Calculated properties

With r2SCAN+U, we obtain for molybdenum dioxide (MoO2) (space group Pnma) a largest atomic moment of 1.24 μB, a magnetisation of 0.65 T, a size of the spin polarisation at Fermi level of 100 % and a lead of parallel spins over the best other order of 22 meV per magnetic atom.

Calculations on CdNa4P2 (space group R-3m) with r2SCAN with independent particles and HSE06's gap, at long wavelengths yield a long-wave birefringence by independent particles of 0.590 and a long-wave refractive index by independent particles of 2.39.

Calculations on Al3NbO14Si2Sr3 (space group P321) with DD-r2SCANH with spin-orbit coupling yield an excess of the least direct gap over the band gap by DD-r2SCANH of 0.03 eV.

With r2SCAN meta-GGA, we obtain for GePtSc2(111) (space group Amm2) a surface energy of 1.19 J/m².

Calculations on AsCuIn2Te2 (space group I-4m2) with r2SCAN+rVV10 yield a lattice thermal conductivity in its best direction at 300 K by the Boltzmann equation in r2SCAN of 9.80 W/(m K).

With HSE06 hybrid DFT, we obtain for CdGeTe4Tl2 (space group I-42m) (remark: without LO-TO splitting) a top optical phonon of 228 cm⁻¹.

Calculations on CaNb6O16 (space group Amm2) with r2SCANh yield a net moment of 0.00 μB per atom.

With r2SCAN, for the best-conducting or the mean polarisation, we obtain for C4FeSc3 (space group Immm) (remark: above a zero of ε1 at 0.47 eV that is too damped to count) an energy of the lowest plasmon for the best-conducting or the mean polarisation of 21.63 eV.